Calculated properties

[r2SCAN meta-GGA] Ag-Au-Zn-Ga compound AgAu5Zn3Ga6 in P-62m, near configuration: minimum distance between the two silver atoms = 2.703 Å
[r2SCAN meta-GGA] W3AgRh8 in P1, close pair: minimum distance between the two silver atoms = 2.693 Å
[r2SCAN meta-GGA] Au9Cu8Ag in C2/m, middle pair: minimum distance between the two silver atoms = 3.483 Å
[r2SCAN meta-GGA] silver palladium copper boride AgPd11Cu4B2 in P4/mmm, dopant pair: middle: minimum distance between the two silver atoms = 3.749 Å